[transition-state theory on r2SCAN+rVV10] amorphous HfO2 with 6.7 F per nm², reaction F* + MoOCl4 → Cl* + MoOFCl3, 1.19 nm² cell, gas at 10 Pa (remark: this method missed its lab check on sticking probabilities; one patch of a glass that a learned potential made; the slab has a lower form; with estimated vibrations): activation energy for reaction out of the adsorbed state from the Arrhenius equation at 250 °C = 1.21 eV, log₁₀ of the Arrhenius prefactor for the surface reaction starting from the adsorbed state, in s⁻¹, at 250 °C = 12.8, log k (base 10, k in s⁻¹) for the surface reaction from the adsorbed state at 250 °C = 1.2, log10 of the back-reaction rate constant in s⁻¹ at 250 °C = 3.1, log10 of the fraction of impinging molecules that react at 250 °C = -1.6